compound  symmetry  method  result
SSe2Sr3  P-3m1  r2SCAN+rVV10  ratio of bulk to shear moduli (K/G) 1.51; longitudinal speed of sound 4.65 km/s; sound velocity vT (shear mode) 2.76 km/s; Debye velocity 3.05 km/s; Debye temperature 295 K; κ_min 0.59 W/m-K
CP3Se3Y8  R-3m  r2SCAN  volume-specific absorption cross-section σ_abs/V of a small sphere in H₂O (400–700 nm) 12 μm²/μm³; volume-specific absorption cross-section σ_abs/V of a small sphere in H₂O (700–1350 nm) 18 μm²/μm³